crystal, symmetry, case, method, remark, result
polar orthorhombic HfO2, Pca2_1, Ta atom occupying a Hf lattice site complexed with a Si atom occupying a Hf lattice site, PBE0, some electrons of Si_Hf–Ta_Hf(-7) may be the host's own; Si_Hf–Ta_Hf(-7) may not be converged; some electrons of Ta_Hf(-5) may be the host's own; Ta_Hf(-5) may not be converged, E_b (positive if bound) for (Si_{Hf}–Ta_{Hf})[−7] from Si_{Hf}[−2] + Ta_{Hf}[−5] -0.82 eV
4H-SiC, -, interstitial H complexed with a Cl atom occupying a C lattice site, HSE06, Cl_C–H_i(+4) may not be converged, E_b (positive if bound) for E_F at the VBM -0.91 eV
ZrHfO4, Pc, "C atom occupying an O lattice site complexed with an Al atom occupying a Hf lattice site, ordered alloy", r²SCAN, -, E_b (positive if bound) for (Al_{Hf}–C_{O})[0] from Al_{Hf}[−1] + C_{O}[+1] 1.27 eV; E_b (positive if bound) for (Al_{Hf}–C_{O})[−3] from Al_{Hf}[−1] + C_{O}[−2] -0.31 eV
α-Al2O3, R-3c, Y atom occupying an Al lattice site complexed with a C atom occupying an Al lattice site, HSE06, -, E_b (positive if bound) for E_F at midgap 0.51 eV; E_b (positive if bound) for neutral pair from neutral constituents 0.58 eV
monoclinic ZrO2, P2_1/c, Mg atom occupying a Zr lattice site complexed with a Ca atom occupying a Zr lattice site, HSE06, the host may rearrange around Ca_Zr–Mg_Zr(-2), E_b (positive if bound) for (Ca_{Zr}–Mg_{Zr})[−2] from Ca_{Zr}[−2] + Mg_{Zr}[0] 0.78 eV